Compound & Symmetry & Functional & N(E) within ~0.4 eV of E_F [states/eV per atom] \\
\hline
Y3Zn4Ga4 & #12 & DFT (r2SCAN) & 0.237 \\